DFT results

When cleavage fracture on a (111) plane decorated with Pb_Si substitutional defects in silicon (Si) in Fd-3m, cubic (1.95 Pb atoms/nm² (1 per 4 primitive surface cells), charge-neutral supercell, cleaved between atomic layers 2.36 Å apart) is calculated with DFT-r2SCAN, the decohesion energy without relaxation at a separation of 0.25 Å beyond the equilibrium interplanar spacing is 0.233 J m-2, the decohesion energy without relaxation at a separation of 0.45 Å beyond the equilibrium interplanar spacing is 0.600 J m-2, the decohesion energy without relaxation at a separation of 0.6 Å beyond the equilibrium interplanar spacing is 0.908 J m-2, the decohesion energy without relaxation at a separation of 0.65 Å beyond the equilibrium interplanar spacing is 1.012 J m-2, the decohesion energy without relaxation at a separation of 0.9 Å beyond the equilibrium interplanar spacing is 1.515 J m-2 and the decohesion energy without relaxation at a separation of 1.4 Å beyond the equilibrium interplanar spacing is 2.344 J m-2.